DFT results

Formula  System  Theory  Remark  Result
amorphous indium zinc oxide with an atomic In:Zn ratio of 1:3  Zn atom (bonded to 4 O; 3.50 Å from the defect) at an O vacancy (charge +2; the missing O was bonded to 1 In and 2 Zn; nearest metals Zn at 2.2 Å, In at 2.2 Å, Zn at 2.2 Å, Zn at 2.5 Å and Zn at 2.8 Å)  HSE06 on r²SCAN geometries  such values missed their lab check; a learned potential made the glass  ⁶⁷Zn quadrupolar coupling constant C_Q 21.5 MHz
amorphous indium zinc oxide with an atomic In:Zn ratio of 1:2  Zn atom (bonded to 4 O; 3.62 Å from the defect) at an O vacancy holding one H (charge -1; as H on metal; the missing O was bonded to 3 In and 2 Zn; nearest metals In at 1.8 Å, Zn at 2.1 Å, In at 2.3 Å, In at 2.8 Å and Zn at 2.9 Å)  HSE06 on r²SCAN geometries  such values missed their lab check; a learned potential made the glass; it may ionize in a larger cell; metals trap two of the electrons, and in HSE06 such forms are almost never as stable as charge +1; the sign means little, as η is near 1  ⁶⁷Zn quadrupolar coupling constant C_Q 5.5 MHz
amorphous indium zinc oxide with an atomic In:Zn ratio of 1:5  Zn atom (bonded to 3 O and 1 H; to 4 O without the defect; 1.72 Å from the defect) at an O vacancy holding one H (charge +1; as H on metal; the missing O was bonded to 1 In and 3 Zn; nearest metals Zn at 2.0 Å, Zn at 2.2 Å, In at 2.6 Å, Zn at 2.7 Å and Zn at 3.2 Å)  HSE06 on r²SCAN geometries  such values missed their lab check; a learned potential made the glass  ⁶⁷Zn quadrupolar coupling constant C_Q 16.7 MHz
amorphous Ga-Zn oxide (Ga:Zn = 1:2)  Zn atom (bonded to 3 O; to 4 O without the defect; 3.00 Å from the defect) at interstitial H (charge -1; as a hydroxyl; nearest metals Zn at 2.4 Å, Ga at 2.6 Å, Zn at 2.6 Å, Ga at 2.6 Å and Zn at 3.0 Å)  HSE06 on r²SCAN geometries  such values missed their lab check; a learned potential made the glass; metals trap two of the electrons, and in HSE06 such forms are almost never as stable as charge +1  ⁶⁷Zn quadrupolar coupling constant C_Q -21.8 MHz
amorphous indium zinc oxide with an atomic In:Zn ratio of 2:1  Zn atom (bonded to 4 O; 3.67 Å from the defect) at an O vacancy holding one H (charge -1; as H on metal; the missing O was bonded to 2 In and 2 Zn; nearest metals Zn at 1.8 Å, In at 1.8 Å, Zn at 2.3 Å, In at 2.3 Å and Zn at 3.3 Å)  LAK on r²SCAN geometries  such values missed their lab check; a learned potential made the glass; the structure isn't a minimum in HSE06; it may ionize in a larger cell; metals trap two of the electrons, and in HSE06 such forms are almost never as stable as charge +1  ⁶⁷Zn quadrupolar coupling constant C_Q -20.7 MHz
amorphous gallium zinc oxide with an atomic Ga:Zn ratio of 2:1  Zn atom (bonded to 4 O; 3.96 Å from the defect) at an O vacancy (charge +2; the missing O was bonded to 2 Ga and 1 Zn; nearest metals Zn at 2.2 Å, Ga at 2.7 Å, Ga at 3.3 Å, Ga at 3.5 Å and Zn at 3.5 Å)  r2SCAN meta-GGA  such values missed their lab check; a learned potential made the glass; the sign means little, as η is near 1  ⁶⁷Zn quadrupolar coupling constant C_Q 29.3 MHz; ηQ 0.94
amorphous indium zinc oxide with an atomic In:Zn ratio of 1:1  Zn atom (bonded to 4 O; 3.44 Å from the defect) at an O vacancy (charge +2; the missing O was bonded to 4 In; nearest metals In at 2.3 Å, In at 2.5 Å, In at 2.7 Å, In at 2.8 Å and Zn at 3.1 Å)  HSE06 on r²SCAN geometries  such values missed their lab check; a learned potential made the glass; includes a lasting rearrangement of the glass  ⁶⁷Zn quadrupolar coupling constant C_Q 16.8 MHz
amorphous phase of In-Ga-Zn-O with 2:1:3 cation stoichiometry  Zn atom (bonded to 5 O; 2.41 Å from the defect) at interstitial H (charge -1; as a hydroxyl; nearest metals Zn at 2.3 Å, Zn at 2.4 Å, Ga at 2.7 Å, Zn at 2.9 Å and Ga at 3.0 Å)  LAK on r²SCAN geometries  such values missed their lab check; a learned potential made the glass; it may ionize in a larger cell; metals trap two of the electrons, and in HSE06 such forms are almost never as stable as charge +1  ⁶⁷Zn quadrupolar coupling constant C_Q 24.5 MHz
amorphous phase of In-Ga-Zn-O with 1:4:1 cation stoichiometry  Zn atom (bonded to 5 O; 3.99 Å from the defect) at interstitial H (charge +1; as a hydroxyl; nearest metals Ga at 2.5 Å, Ga at 2.6 Å, Ga at 2.6 Å, Ga at 3.1 Å and Ga at 3.2 Å)  LAK on r²SCAN geometries  such values missed their lab check; a learned potential made the glass  ⁶⁷Zn quadrupolar coupling constant C_Q 15.4 MHz
amorphous phase of In-Ga-Zn-O with 5:1:6 cation stoichiometry  Zn atom (bonded to 5 O; 3.54 Å from the defect) at interstitial H (charge -1; as H on metal; nearest metals Zn at 1.7 Å, In at 1.9 Å, Zn at 2.2 Å, Zn at 3.3 Å and Zn at 3.3 Å)  LAK on r²SCAN geometries  such values missed their lab check; a learned potential made the glass; usually not the lowest form at this charge  ⁶⁷Zn quadrupolar coupling constant C_Q -9.2 MHz
amorphous gallium zinc oxide with an atomic Ga:Zn ratio of 1:5  Zn atom (bonded to 4 O; 3.91 Å from the defect) (the lower in coupling of 2 such) at an O vacancy holding two H (charge +2; as one H on metal and a hydroxyl; the missing O was bonded to 4 Zn; nearest metals Zn at 1.9 Å, Zn at 2.0 Å, Zn at 2.4 Å, Zn at 2.7 Å and Zn at 3.5 Å)  r2SCAN meta-GGA  such values missed their lab check; a learned potential made the glass  ⁶⁷Zn quadrupolar coupling constant C_Q -7.9 MHz; ηQ 0.48
amorphous gallium zinc oxide with an atomic Ga:Zn ratio of 1:1  Zn atom (bonded to 4 O; 3.28 Å from the defect) at an O vacancy holding one H (charge +1; as H on metal; the missing O was bonded to 1 Ga and 3 Zn; nearest metals Ga at 1.9 Å, Zn at 2.1 Å, Zn at 2.7 Å, Ga at 2.8 Å and Zn at 3.1 Å)  LAK on r²SCAN geometries  such values missed their lab check; a learned potential made the glass  ⁶⁷Zn quadrupolar coupling constant C_Q -16.4 MHz
amorphous phase of In-Ga-Zn-O with 1:2:1 cation stoichiometry  Zn atom (neighbours O at 1.83, 1.86 and 1.90 Å; nearest metal Ga at 3.10 Å; 2.39 Å from the defect) at an O vacancy (charge +2; the missing O was bonded to 1 In, 1 Ga and 1 Zn; nearest metals Zn at 2.4 Å, Ga at 2.8 Å, In at 2.9 Å, Ga at 3.1 Å and Ga at 3.2 Å)  LAK on r²SCAN geometries  such values missed their lab check; a learned potential made the glass  ⁶⁷Zn quadrupolar coupling constant C_Q 60.2 MHz; ηQ 0.26
amorphous InGaZnO4 cooled from the melt at 3 K/ps  Zn atom (with a share of the trapped electrons; neighbours O at 1.94, 2.08 and 2.32 Å; H at 1.75 Å; nearest metal Ga at 2.53 Å; 1.33 Å from the defect) at an O vacancy holding one H (charge -1; as H on metal; the missing O was bonded to 1 In, 1 Ga and 2 Zn; nearest metals Zn at 1.3 Å, Ga at 1.9 Å, Zn at 1.9 Å, In at 2.6 Å and Ga at 3.2 Å)  HSE06 on r²SCAN geometries  such values missed their lab check; a learned potential made the glass; it may ionize in a larger cell; metals trap two of the electrons, and in HSE06 such forms are almost never as stable as charge +1  ⁶⁷Zn quadrupolar coupling constant C_Q -24.9 MHz; ηQ 0.32